Simulation summary

Si, substitutional gold dopant paired with a fluorine interstitial defect, charge -1, spin 1/2, about Cs symmetry, nucleus: Si with 4 Si at 2.34 to 2.36 Å, 7.75 Å from the atom with the most spin, mean of 2 alike by DD-PBE0 on HSE06 geometries (remark: sensitive to the k-mesh; the isotropic part lacks core polarization) -> A_iso(²⁹Si) -12.8 MHz, axial spin-dipolar term b of the ²⁹Si A-tensor (A∥ = a_iso + 2b) -2.01 MHz